DFT results

We ran harmonic transition-state theory on r²SCAN+rVV10//rev-vdW-DF2 on the formation of 2 CH* from C<sub>2</sub>H<sub>2</sub>* on Rh(111) at a precoverage of 6.0 CO nm⁻² (simulation cell of 1.01 nm² in the surface plane) (remark: the same calculation in rev-vdW-DF2 missed its lab check on clean surfaces' barriers; the slab's lower magnetic state isn't used) and found that its log10(k<sub>f</sub>/s⁻¹) at 200 °C is 5.9, its log10(k<sub>f</sub>/s⁻¹) at 300 °C is 7.1, its log10(k<sub>f</sub>/s⁻¹) at 400 °C is 8.0 and its log10 of the backward rate constant in site⁻¹ s⁻¹ at 300 °C and unit coverages is 2.9. When wurtzite AlN with Sc on 8.33% of the cation sites ((0001) film at +1% biaxial strain, one quasi-random Al44Sc4N48 cell, single domain) is calculated with r²SCAN+rVV10 (remark: not checked against measurements), the piezoelectric modulus e<sub>33</sub> is 1.99 C/m2, the piezoelectric modulus e<sub>31</sub> is -0.60 C/m2, the piezoelectric modulus e<sub>15</sub> is -0.23 C/m2 and the effective e<sub>31</sub> of a clamped film is -1.36 C/m2.